First-principles data

We ran r²SCAN+rVV10 on the reaction F* + H* → HF(g) (recombinative desorption) at the two atoms of one dimer (Si-F and Si-H) on otherwise H-covered Si(001)-2×1 (2.36 nm² cell) and found that its zero-point correction to the reaction energy (to the separated products) is -0.04 eV.

When the etch step (*Ge)2(*SiH)GeH + O(g) → (*Ge)2(*SiH)Ge• + OH(g) (O• taking H) on (100)-oriented Si₀.₅Ge₀.₅ with a 2×1 surface whose dimer atoms each carry one H (1.22 nm² cell) is calculated with r²SCAN+rVV10 (remark: one random arrangement of the alloy; other bonds change too), the zero-point correction to the reaction energy (from the separated reactants to the separated products) is 0.03 eV.